With WC, we obtain for a (11-20)-oriented SrIn<sub>2</sub>P<sub>2</sub> surface (space group R-3m) (6.1 Å slab) (remark: doubtful: it includes the strain energy of another functional's geometry) a γ<sub>surf</sub> of 0.88 J/m2.

Calculations on the (10-10) surface of BaAg2Al (space group P63/mmc) (4.0 Å film) with r²SCAN+SOC (remark: doubtful: it includes the strain energy of another functional's geometry) yield a γ<sub>surf</sub> of 0.91 J/m2.